Simulation summary

underdense amorphous InGaZnO4 of density 5.24 g/cm³, O atom (bonded to 1 In, 1 Ga and 2 Zn; 3.46 Å from the defect) at an O vacancy holding one H (charge -1; as H on metal; the missing O was bonded to 1 In, 1 Ga and 1 Zn; nearest metals Zn at 1.5 Å, Ga at 1.9 Å, In at 2.2 Å, Zn at 2.7 Å and In at 3.1 Å) / DFT-r2SCAN (remark: such values missed their lab check; a learned potential made the glass; metals trap two of the electrons, and in HSE06 such forms are almost never as stable as charge +1) / quadrupole coupling C_Q of ¹⁷O 2.91 MHz / field-gradient asymmetry η 0.25